monoclinic HfO2 (P21/c), Se on O's site, on the O site with 3 Hf neighbours at a mean 2.08 Å, net spin 0 μB at charge +4 and 1 μB at charge +3, in a metastable form at charge +4 | DD-r2SCAN (remark: it has rearranged away from the named sites; one charge is never the lowest (negative U); such barriers missed their lab check, and real ones can be far lower) | Marcus barrier for conduction-band electron capture by the +4 charge state 0.76 eV
alpha-Al2O3 (R-3c, #167), phosphorus on the aluminum site (P_Al), net spin 0 μB at charge -2 and 1 μB at charge -3 | r²SCAN (remark: one charge is never the lowest (negative U); from an extrapolated curve; such barriers missed their lab check, and real ones can be far lower) | Marcus barrier for conduction-band electron capture by the -2 charge state 0.25 eV | hole capture barrier from Marcus theory (initial charge state -3) 2.05 eV
α-quartz SiO2 (P3_221, #154), phosphorus on the oxygen site (P_O), net spin 1 μB at charge +2 and 2 μB at charge +1, in a metastable form at charge +2 | HISS (remark: it has rearranged away from the named sites; the spin is unsure; one vibration describes it poorly; such barriers missed their lab check, and real ones can be far lower) | Marcus barrier for conduction-band electron capture by the +2 charge state 1.31 eV | classical hole capture barrier at charge +1 from the configuration coordinate diagram 0.05 eV | hole capture barrier from Marcus theory (initial charge state +1) 0.03 eV
Si, yttrium substitutional (Y_Si), net spin 1 μB at charge 0 and 0 μB at charge -1 | HISS (remark: such barriers missed their lab check, and real ones can be far lower) | hole capture barrier from Marcus theory (initial charge state -1) 0.81 eV
4H-SiC, phosphorus–hydrogen defect pair (P_Si–H_i), on the hexagonal site of Si, net spin 1 μB at charge +1 and 0 μB at charge 0, in a metastable form at charge 0 | HISS (remark: one charge is never the lowest (negative U); such barriers missed their lab check, and real ones can be far lower) | Marcus barrier for conduction-band electron capture by the +1 charge state 0.81 eV | classical hole capture barrier at charge 0 from the configuration coordinate diagram 0.65 eV | hole capture barrier from Marcus theory (initial charge state 0) 0.53 eV
beta-Si3N4, platinum on the silicon site (Pt_Si), net spin 1 μB at charge -1 and 0 μB at charge -2 | HISS (remark: the spin is unsure; such barriers missed their lab check, and real ones can be far lower) | Marcus barrier for conduction-band electron capture by the -1 charge state 1.16 eV | hole capture barrier from Marcus theory (initial charge state -2) 2.31 eV
GaN, germanium on the nitrogen site (Ge_N), net spin 0 μB at charge +5 and 1 μB at charge +4, in a metastable form at charge +4 | HISS (remark: it has rearranged away from the named sites; the same atoms are lower as another defect; one charge is never the lowest (negative U); an unsure charge correction; the carrier changes its orbital on the way; such barriers missed their lab check, and real ones can be far lower) | Marcus barrier for conduction-band electron capture by the +5 charge state 0.24 eV | classical hole capture barrier at charge +4 from the configuration coordinate diagram 0.01 eV | hole capture barrier from Marcus theory (initial charge state +4) 0.01 eV
beta-Ga2O3 (C2/m), Ag on Ga's site, on the Ga site with 6 O neighbours at a mean 2.00 Å, net spin 2 μB at charge 0 and 1 μB at charge -1 | DD-r2SCAN (remark: such barriers missed their lab check, and real ones can be far lower) | Marcus barrier for conduction-band electron capture by the 0 charge state 0.60 eV
m-ZrO2, ruthenium on the zirconium site (Ru_Zr), net spin 0 μB at charge -2 and 1 μB at charge -3 | HSE (remark: a lower electronic state was found; one charge is never the lowest (negative U); one vibration describes it poorly; from an extrapolated curve; such barriers missed their lab check, and real ones can be far lower) | Marcus barrier for conduction-band electron capture by the -2 charge state 0.39 eV